Compound & Space group & System & Method & Cell spin magnetic moment [μ_B] & Maximum site-projected spin moment [μ_B] \\
\hline
C₆NH₆Br₃ & P2₁/m, monoclinic & S(Br) (site 1 of 3), substituted fraction x = 1/6 & rev-vdW-DF2 & 1 & 0.333 \\